Task: estimate the DFT-r2SCAN result for Au2ZnSiTe4 (No. 82).
Answer: heat of formation -0.16 eV atom⁻¹

Q: What does DFT-HSE06 give for Mg2ZnO3 (No. 71)?
A: The heat of formation is -1.89 eV atom⁻¹.

In the lab, CaAl2O4 (P21/c) shows a formation enthalpy of -2323 kJ/mol (298 K).
Q: What does MACE-MPA-0 (machine-learned potential) give for CaAl2O4 (No. 11)?
A: The heat of formation is -3.19 eV atom⁻¹.

Task: estimate the DFT-PBEsol result for MgZn2Sn2Se5 (R3m).
Answer: heat of formation -0.56 eV atom⁻¹

Task: estimate the DFT-r2SCAN result for TaNb3W2C3 (No. 156).
Answer: heat of formation -0.46 eV atom⁻¹

Q: What does DFT-HSE06 give for Y3IrPd2Al3 (P-62m) (remark: doubtful: it includes the strain energy of another functional's geometry)?
A: The heat of formation is -1.03 eV atom⁻¹.

Task: estimate the MACE-MPA-0 (machine-learned potential) result for Ba3Sc2ZrO9 (No. 164).
Answer: heat of formation -3.08 eV atom⁻¹

Experiment gives InSb (F-43m) a formation enthalpy of -7.44 kcal/mol (298 K).
Q: What does DFT-PBEsol give for InSb (No. 87)?
A: The heat of formation is 0.03 eV atom⁻¹.

Task: estimate the DFT (LDA) result for HfTa3Ga2N2 (No. 156) (remark: doubtful: it includes the strain energy of another functional's geometry).
Answer: heat of formation -0.94 eV atom⁻¹

Task: estimate the optB88-vdW result for Ta3TiW4 (No. 123) (remark: doubtful: it includes the strain energy of another functional's geometry).
Answer: heat of formation -0.05 eV atom⁻¹

Task: estimate the AM05 result for Ir2NiCuAl4 (No. 65).
Answer: heat of formation -0.69 eV atom⁻¹

Q: What does DFT-r2SCAN give for SrPdCd4 (No. 187)?
A: The heat of formation is -0.36 eV atom⁻¹.

Q: What does MS0 give for SrZrF6 (No. 149)?
A: The heat of formation is -3.88 eV atom⁻¹.

Task: estimate the DFT-r2SCAN result for CdZnTe2 (No. 122).
Answer: heat of formation -0.56 eV atom⁻¹

Task: estimate the DFT-HSE06 result for WPtGe (P4/nmm) (remark: doubtful: it includes the strain energy of another functional's geometry).
Answer: heat of formation -0.02 eV atom⁻¹

Q: What does TM give for SnPb3Cl8 (No. 8) (remark: doubtful: it includes the strain energy of another functional's geometry)?
A: The heat of formation is -1.22 eV atom⁻¹.

Q: What does DFT-PBEsol give for Ba2MoO4 (No. 139)?
A: The heat of formation is -2.56 eV atom⁻¹.

Q: What does PET-OMat-S (machine-learned potential) give for BaSrAg4 (Immm)?
A: The heat of formation is -0.30 eV atom⁻¹.

Task: estimate the SevenNet-l3i5 (machine-learned potential) result for PtRhCu10 (C2/m).
Answer: heat of formation -0.03 eV atom⁻¹

Task: estimate the PET-OMAD-S+D3(BJ) (machine-learned potential) result for Cd3Hg2Te5 (No. 160).
Answer: heat of formation -0.18 eV atom⁻¹

Task: estimate the DFT-r2SCAN result for GaAl3N3P (Amm2).
Answer: heat of formation -0.97 eV atom⁻¹

Task: estimate the SCAN result for ScAuTe2 (No. 166).
Answer: heat of formation -0.81 eV atom⁻¹

Task: estimate the OFR2 result for HfAu2Zn (No. 123).
Answer: heat of formation -0.39 eV atom⁻¹

Task: estimate the DFT-PBEsol result for YScCu2O2Se2 (No. 99).
Answer: heat of formation -1.94 eV atom⁻¹